First-principles data

1. triclinic Pt₂Au₂Cu₃ [P1̄], neutral Cu-on-Au antisite defect, 28-atom cell: r²SCAN DOS within ~0.4 eV of E_F 0.408 states/eV per atom
2. orthorhombic Cu₃Si [Pmmn], neutral Cu-on-Si antisite defect, 32-atom cell: HSE DOS within ~0.4 eV of E_F 0.223 states/eV per atom
3. tetragonal Nb₅Te₄ [I4/m]: optPBE-vdW DOS within ~0.4 eV of E_F 0.659 states/eV per atom
4. hexagonal Zr₂V₃Ir [P6₃/mmc], neutral Zr vacancy, 36-atom cell: v2-sregTM DOS within ~0.4 eV of E_F 1.165 states/eV per atom
5. tetragonal CaCu₄Si₃ [P4/mmm], Bi substituting for Si (5-fold site), 1 in 12: GGA-PBEsol DOS within ~0.4 eV of E_F 0.342 states/eV per atom
6. tetragonal AuAg₂In [P4/mmm], neutral Ne at an interstitial site, 32-atom cell: GAM DOS within ~0.4 eV of E_F 0.292 states/eV per atom
7. hexagonal WNi₇ [P6̄m2], Co substituting for Ni (site 3 of 3), 1 in 21: r²SCAN DOS within ~0.4 eV of E_F 1.283 states/eV per atom
8. tetragonal La₈IrPt₅ [I4̄], neutral La vacancy (next to 3 Pt), 28-atom cell: r²SCAN DOS within ~0.4 eV of E_F 0.736 states/eV per atom
9. YbRu2Ge2 [I4/mmm], neutral Yb vacancy, 25-atom cell: HSE DOS within ~0.4 eV of E_F 0.641 states/eV per atom
10. moncheite (PtTe₂): rSCAN DOS within ~0.4 eV of E_F 0.360 states/eV per atom
11. orthorhombic MgPtAl [Pnma]: vdW-DF-cx DOS within ~0.4 eV of E_F 0.342 states/eV per atom
12. orthorhombic Y₄BiTe₃ [Cmmm]: HSE DOS within ~0.4 eV of E_F 0.451 states/eV per atom
13. trigonal TiMo₃S₄Se₄ [P3m1]: GFN1-xTB (tight binding) (remark: doubtful: it relaxed to a cell whose proportions differ from the given one's by over 8%) DOS within ~0.4 eV of E_F 0.238 states/eV per atom
14. rhombohedral Sc₄Zn₃Si [R3̄m]: TM DOS within ~0.4 eV of E_F 0.640 states/eV per atom
15. rhombohedral Mg₂Pd₄AuBi [R3̄m]: HSEsol DOS within ~0.4 eV of E_F 0.301 states/eV per atom
16. trigonal HfZrSe₂Te₂ [P3̄m1], neutral Hf-on-Zr antisite defect, 48-atom cell: rVV10 DOS within ~0.4 eV of E_F 0.237 states/eV per atom
17. orthorhombic Ti₄O [Pmmm], neutral Ti vacancy (site 2 of 6), 30-atom cell: EV93 (remark: doubtful: the average over energy may be far from the value at the Fermi level itself, and can even change the other way) DOS within ~0.4 eV of E_F 0.809 states/eV per atom
18. rhombohedral Ti₅Ta₃C₄ [R3m], Hf substituting for Ti (site 1 of 3), 1 in 20: HISS DOS within ~0.4 eV of E_F 0.408 states/eV per atom
19. monoclinic Ca₂YPt₉ [C2/m], Sc substituting for Ca, 1 in 6: HSEsol DOS within ~0.4 eV of E_F 0.514 states/eV per atom
20. hexagonal Y₅Si₃ [P6₃/mcm], Pb substituting for Y (8-fold site), 1 in 30: GGA-PBEsol DOS within ~0.4 eV of E_F 0.687 states/eV per atom
21. hexagonal SrHf₃N₄ [P6₃/mmc], P substituting for N (6-fold site), 1 in 24: HSE DOS within ~0.4 eV of E_F 0.199 states/eV per atom
22. LaY2Cu2Al7 [C2/m], neutral La-on-Y antisite, 36-atom cell: SG4 DOS within ~0.4 eV of E_F 0.417 states/eV per atom
23. Pd: DFT-LDA DOS within ~0.4 eV of E_F 1.697 states/eV per atom
24. NbSi3C4 [Pm], neutral C-on-Si antisite (site 1 of 6), 32-atom cell: HSE DOS within ~0.4 eV of E_F 0.129 states/eV per atom